Computed values

Formula & Space group & Functional & Remark & Energy of mixing from CaLi4P2 and CaLi4As2 in the R-3m structure [meV/atom] \\
\hline
CaLi$_4$AsP & P2/m, monoclinic & optB88-vdW & doubtful: it includes the strain energy of another functional's geometry & 2.718 \\